{"compound": "•N≡Ga2Al dangling bond with an added F, near the interface of Si3N4 on polar-face Al0.25Ga0.75N", "system": "interface 2 (Si3N4 on N-polar Al0.25Ga0.75N(000-1)), 1.1 Å into the Al0.25Ga0.75N", "method": "HSE06", "remark": "one site in one model; the site was built around H, so may be tight; a lower structure may be missing; the passivant doesn't stay bonded at the defect; the defect moves or rebonds away from this site; not checked against measurements", "binding energy (positive if bound) relative to interstitial F 6.0 Å into the Al0.25Ga0.75N (Fermi level at the CBM of Al0.25Ga0.75N) [eV]": 0.85}